DFT results

## orthorhombic BSb (Fmm2), 2D sheet, 1L
rev-vdW-DF2 results
E_vac − E_CBM: 4.31 eV

## (001)-oriented monoclinic PdP2 surface (C2/c), 7.5 Å thick layer
DFT-PBEsol results
surface energy σ: 1.64 J/m²

## NiCuO4 (Imma)
DFT-r2SCAN results
calculated E_gap: 0.00 eV

## BaNi2PAs (I4mm), (100) surface, 7.9 Å film
PET-OMat-S (machine-learned potential) results
surface energy σ: 0.59 J/m²

## TaMo, slab cut parallel to the (100) plane, t ≈ 10 Å, outermost Ta atoms replaced with W
vdW-DF-cx results
remark: doubtful
work function: 4.16 eV

## trigonal CoNiCu (P3m1)
DFT-PBEsol results
net spin moment: 0.73 Bohr magnetons per atom

## Cd2P2O7 (C2/m)
MACE-MPA-0+D3(BJ) (machine-learned potential) results
elastic Debye temperature θD: 414.0 K

## Cu2ZnSiSe4 (I-4)
PBEsol+D3 results
calculated maximum gap around the Fermi energy: 0.868 eV
calculated energy separation between the highest filled and lowest empty states: 0.868 eV
lab value: Cu2ZnSiSe4 (orthorhombic, wurtzite-derived, Pmn21): band gap = 2.2 eV

## rhombohedral Mg2GeSiO6 (R3)
MACE-MPA-0 (machine-learned potential) results
V/N: 9.6 Å³/atom

## (11-20)-oriented rhombohedral RhCo surface (R-3m), 9.1 Å thick layer
DFT-r2SCAN results
net spin moment: 1.45 Bohr magnetons per atom

## (11-20)-oriented rhombohedral ordered Cd0.5Zn0.5Te surface (R3m), 6.8 Å thick layer
PW91 results
E_vac − E_CBM: 3.65 eV

## cubic ordered Sc0.25Al0.75N (Pm-3m)
DFT-PBEsol results
G_VRH: 195.1 GPa
polycrystalline Young's modulus (Hill): 461.3 GPa
enthalpy of mixing ΔH_mix from the Fm-3m end members ScN and AlN: 165.7 meV atom⁻¹
Poisson's ratio (Hill): 0.182
longitudinal sound velocity vl (polycrystalline): 11.05 km/s
isotropic aggregate VS: 6.887 km/s

## (110)-oriented tetragonal Pb4TeSSe2 surface (P4mm), 15.4 Å thick layer
DFT-PBEsol results
E_vac − E_CBM: 4.02 eV

## (11-20)-oriented trigonal TaNbC surface (P3m1), 4.7 Å thick layer
DFT-PBEsol results
work function: 3.58 eV

## monoclinic W3GeSi5 (Cm), Ga-on-Si substitution (Ga_Si) (site 1 of 5), 1-in-15 replacement
DFT-PBEsol results
density of states within about 0.4 eV of the Fermi energy: 0.183 states/eV per atom

## cubic CsKMg2F6 (Fm-3m)
PBE+D3 results
calculated E_gap: 6.70 eV